Calculated properties

At the HSE06 hybrid DFT level, Sn on Si's site next to Zn on Si's site in diamond cubic Si (space group Fd-3m) (charge -1, spin 1/2, about C3v symmetry, nucleus: Si with 4 Si at 2.35 to 2.36 Å, 5.89 Å from the atom with the most spin, mean of 3 alike) (remark: the isotropic part lacks core polarization) shows a principal ²⁹Si hyperfine value (smallest in size) of -15.0 MHz, a principal ²⁹Si hyperfine value (middle in size) of -15.6 MHz and a principal ²⁹Si hyperfine value (largest in size) of -27.1 MHz.
According to r²SCAN+rVV10, tetragonal (P42/nmc) HfO2 with V on 6.25% of the cation sites and N on 3.12% of the anion sites (stress-free, one quasi-random Hf30V2O62N2 cell) (remark: not checked against measurements; the tetragonal cell is distorted, and is tetragonal only on average) has a Hill bulk modulus of 212 GPa and a Hill shear modulus of 47 GPa.
At the r2SCAN meta-GGA level, an O atom (neighbours Zn at 1.94 Å (which has 5 O), In at 2.06 Å (5 O), In at 2.17 Å (4 O), Zn at 2.29 Å (5 O); 3.17 Å from the defect) at an O vacancy (charge +1; the missing O was bonded to 2 In and 2 Zn; nearest metals In at 1.7 Å, Zn at 2.2 Å, Zn at 2.5 Å, In at 2.6 Å and Zn at 2.9 Å) in amorphous InZnO_x (In/Zn = 1/2) (remark: a learned potential made the glass; it may ionize in a larger cell; this form is never the stable one in HSE06) shows a net s spin on the atom (in its PAW sphere) of 0.005 electrons and a net p spin on the atom (in its PAW sphere) of 0.080 electrons.
At the PBEsol + Boltzmann transport level, bcc W(110) with one adsorbed H atom per cell (114 Å² surface cell) (remark: the same calculation in r2SCAN missed its lab check) shows a diffuseness 1 - p of electron scattering (share of drift momentum lost, 0 if specular) of 0.124, an added resistivity times thickness per surface of a thick film (averaged over current directions) of 1.67 μΩ cm nm, an added resistivity times thickness per surface of a thick film (current along [001]) of 1.66 μΩ cm nm, an added resistivity times thickness per surface of a thick film (current along [1-10]) of 1.67 μΩ cm nm, a diffuse-scattering cross-section per defect of 7.3 Å² and a rise in resistivity times thickness over the clean surface's, scaled to one defect per nm² of 0.98 μΩ cm nm.
According to RPBE//r²SCAN+rVV10, the etch step (*N)2(*NH)SiF + H2O(g) → (*N)(*NH)SiF(OH) + *NH (H2O breaking the Si-N back bond (to *N)) on β-Si3N4(0001) with 6.0 OH and 6.0 NH per nm² (1.50 nm² cell) (remark: not checked against measurements; the surface is metastable, as it has a lower form) has an adsorption energy before reaction (negative if bound) of -0.17 eV, a reaction energy (from the separated reactants to the product) of 1.26 eV and a reaction energy (from the separated reactants to the product, at the best site found) of 0.51 eV.
According to r²SCAN+rVV10//rev-vdW-DF2, Al(C2H5)Br adsorbed on the Al-terminated Al3Ti(110) surface (remark: the same calculation in rev-vdW-DF2 missed its lab check) has a formation energy (against Al(s), HBr(g), CH4(g) and H2(g)) of -0.96 eV.
At the r²SCAN (VASP) level, Zn on Au's site at the intrinsic stacking fault on (111) in Au (space group Fm-3m) (relative to its site in the bulk) (remark: not checked against measurements) shows a site energy (1.2 Å from the fault's middle, in hexagonal stacking) of -0.014 eV, a site energy (3.6 Å from the fault's middle, in cubic stacking) of -0.006 eV, a site energy (6.0 Å from the fault's middle, in cubic stacking) of -0.001 eV and a site energy (10.7 Å from the fault's middle, in cubic stacking) of 0.001 eV.
At the r2SCAN meta-GGA level, a defect pair of substitutional lithium on the gallium site and substitutional nitrogen on the oxygen site (LiGa–NO) in β-gallium sesquioxide (space group C2/m) (in its lowest form at each charge) (remark: not checked against measurements) shows a transition level above valence band (+3/+2) of 0.92 eV, a pressure coefficient of the transition level's height above the valence band (+3/+2) of -25 meV/GPa and a pressure coefficient of the transition level's depth below the conduction band (+3/+2) of 70 meV/GPa.
At the r2SCAN meta-GGA level, an extra Ir atom in amorphous HfO2 (charge -1, Fermi level at mid-gap, mean over cells' lowest sites) (remark: not checked against measurements; a learned potential made the glass; the glass settled further in some cells) shows a solution energy (against bulk Ir) of 3.91 eV and a solution energy (against a free Ir atom) of -3.19 eV.
According to r²SCAN+rVV10, tetragonal (P42/nmc) ZrO2 doped with Si on 6.25% of the cation sites, plus uncompensated vacancies on 3.12% of the O sites (stress-free, one quasi-random Zr30Si2O62 cell) (remark: this method missed its lab check) has an energy relative to the polar Pca21 phase of -27.0 meV per formula unit.
According to r2SCAN meta-GGA, substitutional lithium on the indium site (LiIn) in bixbyite diindium trioxide (space group Ia-3) (charge -2, on the In site with 6 O at 2.13 to 2.23 Å, atom: In with 6 O at 2.12 to 2.23 Å, 3.4 Å from the defect) has a Bader charge of In (ground state) of 1.93 e and a change in the Bader charge of In (from the perfect crystal) of -0.01 e.
According to r²SCAN+rVV10, one Cu atom on free-standing monolayer 1T-TiS2 with one S vacancy in the upper face (at the transition state for passing through) (remark: the spin state depends on the k-mesh) has a Hirshfeld moment of Cu of 0.03 μB and a net spin moment of 0.91 μB.
According to r²SCAN with HSE06 band edges, a sodium interstitial defect (Na_i) in YAl3N4 (space group Cm) (an ordered alloy, in the growth that favours it most, with chemical potentials relative to the elements of 0 eV for Na) (remark: a lower state may be missing; not checked against measurements) has a formation energy with Fermi level at valence band top (charge +1) of -1.02 eV and a formation energy with Fermi level in mid gap of 0.84 eV.
According to ωB97X-D3(BJ), gaseous Al(NMe2)3⁺ (doublet, cation of: tris(dimethylamido)aluminium) has a Hirshfeld charge on the Al atom of 0.65 e, a least positive Hirshfeld charge on one dimethylamido ligand of -0.07 e, a most positive Hirshfeld charge on one dimethylamido ligand of 0.48 e, a Hirshfeld spin population on the Al atom of 0.03, a lowest Hirshfeld spin population on one dimethylamido ligand of 0.01 and a highest Hirshfeld spin population on one dimethylamido ligand of 0.94.
At the collision-limit rate theory on PW6B95-D3(BJ)//ωB97X-D3(BJ) level, the protonolysis reaction ScCl3 + (CH3)3CNH2 → Sc((CH3)3CNH)Cl2 + HCl in the gas phase (remark: the same calculation in ωB97M-V missed its lab check on rates; no saddle was found, and the real rate may be far lower; the pair may be trapped as a complex) shows a log10 of an upper bound on the rate constant in cm³ molecule⁻¹ s⁻¹ (100 °C, high-pressure limit) of -22.7, a log10 of an upper bound on the rate constant in cm³ molecule⁻¹ s⁻¹ (200 °C, high-pressure limit) of -20.1, a log10 of an upper bound on the rate constant in cm³ molecule⁻¹ s⁻¹ (300 °C, high-pressure limit) of -18.4 and a log10 of an upper bound on the rate constant in cm³ molecule⁻¹ s⁻¹ (400 °C, high-pressure limit) of -17.3.
At the HSE06 hybrid DFT level, substitutional arsenic on the nitrogen site (AsN) in aluminium nitride (in its lowest form at each charge) (remark: the spin is unsure; not checked against measurements) shows a transition level above valence band (+2/+1) of 0.59 eV, a pressure coefficient of the transition level's height above the valence band (+2/+1) of 3 meV/GPa and a pressure coefficient of the transition level's depth below the conduction band (+2/+1) of 41 meV/GPa.
According to HSE06 on r²SCAN geometries, C2/m β-Ga2O3 with 4.17% Si-for-Ga substitution (1.6×10²¹ dopants per cm³) (periodic array of neutral dopants, site beside 4 O, at the undoped r2SCAN lattice, site symmetry m, no spin-orbit coupling) (remark: not checked against measurements) has a Fermi level above the conduction band edge (undoped host with as many electrons in rigid bands) of 1.371 eV and a density of states at the Fermi level (undoped host with as many electrons in rigid bands) of 2.2e+21 per eV per cm³.
At the r²SCAN+rVV10//rev-vdW-DF2 level, the reaction 7/3 AlH3(N(CH3)3)(g) + 1/3 [CuI]3(g) → CuAl2(s) + 1/3 AlI3(g) + 7/3 N(CH3)3(g) + 7/2 H2(g) (remark: this method missed its lab check, putting depositions too far uphill) shows an electronic reaction energy of -1.33 eV, a reaction free energy with each gas at 1 bar (200 °C) of -3.39 eV, a reaction free energy with each gas at 1 bar (300 °C) of -3.78 eV and a reaction free energy with each gas at 1 bar (400 °C) of -4.19 eV.
According to DFT-LDA, wurtzite-structure AlN containing 12.5 at.% strontium and 12.5 at.% germanium relative to total cations (stress-free, one quasi-random Al36Sr6Ge6N48 cell, single domain) (remark: not checked against measurements) has a piezoelectric constant e33 of 1.29 C/m², a piezoelectric constant e31 of -0.48 C/m², a piezoelectric constant e15 of -0.42 C/m² and a piezoelectric constant e31,f of a clamped film of -0.91 C/m².
At the DLPNO-CCSD(T)/CBS//B3LYP-D4 plus ωB97M-V/SMD solvation level, the aqueous oxidation of the Ge-Si bond of GeH2(SiH3)-SiH3 (a cluster model of SiGe) by HO2⁻ (3 further explicit waters, etchant at 1 mol/L, multistep oxidation) (remark: this method missed its lab check) shows a Gibbs energy of the reactant complex relative to the separated reactants (25 °C) of 15.9 kJ/mol, a Gibbs energy of the first transition state relative to the separated reactants (Si-O forms, 25 °C) of 38.1 kJ/mol, a Gibbs energy of the intermediate relative to the separated reactants (with the bond whole, 25 °C) of 14.0 kJ/mol, a Gibbs energy of the second transition state relative to the separated reactants (Ge-O forms, Ge-Si breaks and O-O breaks, 25 °C) of 33.6 kJ/mol and a Gibbs energy of the product complex relative to the separated reactants (25 °C) of -422.1 kJ/mol.
According to CCSD(T) with measured sublimation enthalpies, the reaction 6 Zn(C2H5)2(g) + 2 MoOF4(g) → Mo(s) + MoO2F2(g) + 6 Zn(C2H5)F(g) + 3 C2H4(g) + 3 C2H6(g) has a reaction enthalpy at 298 K of -2.48 eV.
According to RPBE//rev-vdW-DF2, bond cleavage in B2* to give 2 B* at the IrSi(011) surface terminated by Si atoms (Miller indices for b < a < c) (remark: not checked against measurements) has a reaction energy (each species adsorbed separately) of 0.82 eV.
According to rev-vdW-DF2, a 4-layer stack of WS2 in AbA BcB CbC AcA stacking (sites lettered from the bottom, anions in capitals) (remark: not checked against measurements) has a lattice constant (fixed at the lone layer's) of 3.170 Å, an interlayer binding energy (per interface) of 22.62 meV/Å², an electrostatic potential step (vacuum above minus below) of 0.0 mV and an out-of-plane 2D polarization (positive upward) of 0.000 pC/m.
At the B2GP-PLYP-D3(BJ)//ωB97X-D3(BJ) level, the gas-phase dissociative ionization e⁻ + Sc(MeCp) → Sc + MeCp⁺ + 2 e⁻ (remark: not checked against measurements; a ground state's spin is unsure) shows a thermochemical threshold energy at 0 K of 11.31 eV.
At the HSE06-D3(BJ)//r²SCAN+rVV10 level, the reaction O-H* + (O)2GaMe* → (O)3Ga* + CH4 (later ligand exchange; following O-H* + GaMe3 → O-GaMe2* + CH4 and then O-H* + O-GaMe2* → (O)2GaMe* + CH4; the grafted Ga is bonded to two O of the surface) on amorphous SiO2 with 4.1 OH per nm² (1.45 nm² cell) (remark: r2SCAN+rVV10 missed its lab check on barriers; may be largely strain; one patch of a glass that a learned potential made) shows an activation barrier of 2.39 eV and a reverse barrier (from the adsorbed products) of 1.11 eV.
According to ωB97M-V//ωB97X-D3(BJ), gaseous TaOBr (name: bromooxotantalum) (remark: a ground state's spin is unsure) has a change in the cation's energy on relaxing from the neutral's geometry of -0.26 eV and a change in the anion's energy on relaxing from the neutral's geometry of -0.09 eV.
At the PBEsol on HSE06 geometries level, the model's 9 O atoms bonded to two Hf and one Ga in the amorphous HfO2 in a stack of HfO2 on GaAs(110) (remark: atoms' shifts narrowly missed their lab check; one small model of the interface) shows a mean initial-state O 1s binding-energy shift (relative to the mean line inside the amorphous HfO2) of -0.02 eV, a lowest initial-state O 1s binding-energy shift (relative to the mean line inside the amorphous HfO2) of -0.58 eV and a highest initial-state O 1s binding-energy shift (relative to the mean line inside the amorphous HfO2) of 0.47 eV.
According to PBEsol on HSE06 geometries, a tungsten interstitial defect (W_i) in baddeleyite-type hafnium(IV) oxide (charge +3, spin 1/2, about C1 symmetry, nucleus: W with 7 O at 2.03 to 2.28 Å and 1 Hf at 2.52 Å, part of the defect and with the most spin) (remark: transition-metal guests' couplings missed their lab check; much of the isotropic part may be the PAW potential's error; the PAW potential made test molecules' isotropic parts too large; the orbital term is left out, and may be large; the isotropic part lacks core polarization) has an isotropic ¹⁸³W hyperfine coupling a of 5.37 MHz.
At the r²SCAN ΔSCF on r²SCAN+rVV10 geometries level, an O atom (bonded to C) of intact adsorbed COS on bare Rh(111) (coverage 1.01 per nm²) (remark: not checked against measurements; at best metastable, as a reacted form is lower) shows a core-level O 1s binding-energy shift (relative to O bonded to C in gaseous COS, after adding the adsorbate-free surface's work function) of -2.66 eV, an initial-state part of the O 1s shift (relative to O bonded to C in gaseous COS, after adding the adsorbate-free surface's work function) of 0.98 eV and a final-state (screening) part of the O 1s shift (relative to O bonded to C in gaseous COS, after adding the adsorbate-free surface's work function) of -3.64 eV.
At the binary-encounter-Bethe (BEB) theory on Hartree-Fock orbitals with an ωB97M-V threshold level, gaseous W(CO)4(SMe2) (name: tetracarbonyl(dimethyl sulfide)tungsten) (remark: not checked against measurements; Hartree-Fock's electronic state may differ from DFT's) shows an electron-impact ionization rate coefficient (Maxwellian electrons, kT = 2 eV) of 1.5e-15 m³/s, an electron-impact ionization rate coefficient (Maxwellian electrons, kT = 3 eV) of 7.9e-15 m³/s, an electron-impact ionization rate coefficient (Maxwellian electrons, kT = 5 eV) of 3.8e-14 m³/s and an electron-impact ionization rate coefficient (Maxwellian electrons, kT = 10 eV) of 1.7e-13 m³/s.
According to HSE06 on r²SCAN geometries, an In atom (bonded to 5 O; 2.30 Å from the defect) at an O vacancy holding two H (charge +2; as one H on metal and a hydroxyl; the missing O was bonded to 3 In; nearest metals In at 2.0 Å, In at 2.1 Å, In at 2.3 Å, Zn at 3.1 Å and In at 3.2 Å) in amorphous InGaZnO4 (remark: such values missed their lab check, which had only other elements; a learned potential made the glass) has a quadrupole coupling C_Q of ¹¹⁵In of 355 MHz.
According to r²SCAN+rVV10//rev-vdW-DF2, Ti(NH2)I4(a) → TiI4(a) + NH2(a), TiN(100), N/Ti termination (remark: this method puts whole depositions too far uphill; an adsorbed state has a lower form, perhaps behind a barrier) has a reaction energy (each species adsorbed separately) of 1.66 eV.